First-principles data

r²SCAN+rVV10 gives monoclinic VBeKTe3 [No. 11] a net moment of 0.3 μB per atom.